First-principles data

formula, space group, system, method, remark, E_f [eV]
rhombohedral Ti₃HfCN₃, "R3m, rhombohedral", "neutral N vacancy defect (site 3 of 3), biaxially strained by +4.5% in the (0001) plane, supercell of 32 atoms, pure-element chemical potentials", DFT-r2SCAN, -, 3.22
Hg3Te2Br2, I213, "neutral Br-on-Te antisite, 28-atom cell, from the pure elements", PET-MAD-S 1.6 (machine-learned potential), -, 0.09
monoclinic In₂GeSiO₇, "Cm, monoclinic", "neutral interstitial In, 33-atom supercell, elemental reference states", LAK, doubtful: it includes the strain energy of another functional's geometry, 4.51
TiN, -, "neutral Ti vacancy defect, 32-atom supercell, Ti-rich conditions", revPBE, doubtful: it includes the strain energy of another functional's geometry, 3.09